Calculated properties

compound; symmetry; system; method; remark; result; experimental value
ilmenite NiTiO3; R-3; hafnium on the nickel site, 1 in 8; rVV10+U; not the ground state; "net spin moment of the cell 12 μB; largest spin moment on one atom 1.797 μB"; -
AuAg2Sn (100); I-4m2; 8.6 Å film; DFT-PBEsol; -; density of states within about 0.2 eV of the Fermi level 0.370 states/eV per atom; -
PtAu3In2; C2/m; neutral gold vacancy (12-fold site), 36-atom cell, from the pure elements; DFT (r2SCAN); doubtful: it includes the strain energy of another functional's geometry; defect formation energy 0.07 eV; -
PtAgCuAl3; Pmm2; neutral Pt-on-Ag antisite, 24-atom cell, from the pure elements; hybrid DFT (HSE06); doubtful: it includes the strain energy of another functional's geometry; defect formation energy -1.15 eV; -
Y2PtIn; -; (110) surface slab, about 10 Å thick (on the ordered crystal's own axes), with Ga for the outermost In; DFT-PBEsol; -; density of states within about 0.2 eV of the Fermi level 0.666 states/eV per atom; -
UCoO4; Imma; chromium on the cobalt site, 1 in 4; TASK; -; "net spin moment of the cell 13 μB; largest spin moment on one atom 2.950 μB"; -
Zr3Ir2PdAl3 (10-10); P-62m; 6.2 Å film; hybrid DFT (HSE06); -; theoretical band gap 0.00 eV; -
Pt; Fm-3m; (311) surface, 7.1 Å film; DFT (r2SCAN); -; surface energy 2.02 J/m2; Pt (Fm-3m): mean surface energy = 2.28 J/m² (polycrystal)
SrLaIr2Ge4 (010); Amm2; 6.6 Å film; DFT (r2SCAN); -; density of states within about 0.2 eV of the Fermi level 0.654 states/eV per atom; -
TiNbMo4Ru2; R-3m; -; DFT-PBEsol; -; "density of states within about 0.2 eV of the Fermi level 1.086 states/eV per atom; shear modulus (Hill average) 94.74 GPa; Young's modulus (Hill average) 252.9 GPa; elastic constant C11 377.1 GPa; elastic constant C12 189.6 GPa; elastic constant C13 194.3 GPa"; -
Rb2KCoH6 (110); Fm-3m; 11.7 Å film; HISS; -; ionization energy 5.16 eV; -
La8SbP3Te4; R-3m; neutral lanthanum vacancy (next to 2 P, 1 Sb and 3 Te), 32-atom cell; DFT-PBEsol; -; density of states within about 0.4 eV of the Fermi level 0.364 states/eV per atom; -
CdZn5S6; Cm; neutral sulfur vacancy (site 4 of 6), 48-atom cell, from the pure elements; r2SCAN+SOC; doubtful: it includes the strain energy of another functional's geometry; defect formation energy 4.02 eV; -
LaBiO2Se (010); P2_1/m; 6.1 Å film; DFT-PBEsol; -; surface energy 0.70 J/m2; -
spinel Mg2SiO4; -; -; revTPSS; -; theoretical band gap 4.99 eV; Mg2SiO4 (forsterite, Pnma): band gap = 7.8 eV
Ga7BAs4Sb4; Amm2; germanium on the arsenic site (site 1 of 3), 12.5% Ge; DFT (r2SCAN); -; "lattice constant a 4.056 Å; lattice constant b 8.183 Å; lattice constant c 23.40 Å; mean distance from the doped site to its 4 nearest neighbours 2.424 Å; change in volume per atom -0.113 %"; -
MoSCl3; P-1; phosphorus on the sulfur site, 1 in 8; HSE06+D3(BJ); -; "theoretical gap between filled and empty levels 1.415 eV; net spin moment of the cell 7 μB; largest spin moment on one atom 1.031 μB"; -
MgLa3Y2 (101); P4/mmm; 10.6 Å film; BLYP; -; density of states within about 0.2 eV of the Fermi level 1.452 states/eV per atom; -
Co6Ga5Ge; Cmmm; neutral Co vacancy (next to 6 Co, 6 Ga and 2 Ge), 36-atom cell; DFT-PBEsol; -; "density of states within about 0.4 eV of the Fermi level 0.588 states/eV per atom; spin polarisation near the Fermi level 4.23 %; net spin moment of the cell 1.576 μB; largest spin moment on one atom 0.427 μB"; -
Ta5W4Zn; -; (101) film, about 13 Å thick ({510} on the underlying cubic axes), with Nb for the outermost Ta; DFT-PBEsol; -; theoretical band gap 0.00 eV; -
Ba2CaF6 (010); Immm; 5.9 Å film; r2SCAN+SOC; -; ionization energy 8.24 eV; -
KLaSSe (11-20); R3m; 10.8 Å film; r2SCAN+SOC; -; electron affinity 2.13 eV; -
ordered Ta0.5Nb0.5W3; Cmmm; neutral tungsten-on-tantalum antisite, 32-atom cell; DFT-PBEsol; -; density of states within about 0.4 eV of the Fermi level 0.407 states/eV per atom; -
Ca8Pt5Au; I-4; -; HISS; -; density of states within about 0.4 eV of the Fermi level 0.341 states/eV per atom; -